Co4 Fe9 Mn3 in Pmmm, orthorhombic, +0.75% uniaxial strain parallel to [001]; MEAM (force field); volume per atom 12 Å3/atom
Ge1 O4 Sn1 in Pnc2, orthorhombic; HSE06@PBE; calculated min. direct gap 3.159 eV
Al2 As3 Ga2 P1 in R3m, rhombohedral; DFT (LDA); volume per atom 22 Å3/atom
HfGe3O8 in C2/m, on the lattice of TiGe3O8; DFT-PBEsol; conduction-band effective mass 0.32 m₀
Al4 As2 P1 Sb1 in Pmm2, orthorhombic; GFN1-xTB (tight binding); softest optical mode frequency at q = 0 (negative if unstable) -29.86 cm-1
Nb1 S1 Se1 in P6₃mc, hexagonal, under an applied pressure of 1 GPa; GFN1-xTB (tight binding); mean density of states in a window of roughly ±0.2 eV centred on E_F 1.468 states/eV per atom
Zn6S5Se in P3m1; DFT-PBE; calculated electronic band gap 1.6 eV
Ge1 Te1, atomically thin sheet, -0.5% in-plane biaxial strain; DFT-PBEsol (remark: without LO-TO splitting); highest optical phonon frequency at Γ 195 cm-1
PtSe2, sheet, +4.8% biaxial strain in its plane; GFN1-xTB (tight binding); strain energy per atom 38.74 meV atom⁻¹; average in-plane stress σ_2D (+ tensile, − compressive) 3.010 N/m
Pb2SnTiO6 in P4/mmm; DFT-PBE; volume per atom 13 Å3/atom
Pt1 S2, atomically thin sheet; PW91; calculated electronic band gap 1.7 eV
Ca2 O6 Sn1 Ti1 in Pmm2, orthorhombic; DFT-HSE06; calculated min. direct gap 4.892 eV
Mo2 S3 Se3 Ti1 in P3m1, trigonal; DFT (LDA); mean density of states in a window of roughly ±0.2 eV centred on E_F 0.192 states/eV per atom
Li2AuBi in F-43m; PBE+D3(BJ); formation energy from the elements -0.5 eV atom⁻¹
Ge1 O7 Si2 Zn1 in C2, monoclinic; DFT-HSE06; calculated electronic band gap 5.6 eV
Bi2 Fe1 O6 Ru1 in R3, rhombohedral, +1% biaxial strain parallel to (0001); DFT-PBEsol; volume per atom 12 Å3/atom